Computed values

DFT (LDA) predicts that ordered Y2In0.5Al0.5 in P-6m2, No. 187 has a formation energy per atom of -0.4 eV per atom.
optPBE-vdW predicts that ZnPb3Te4 in R3m has a formation energy per atom of -0.3 eV per atom.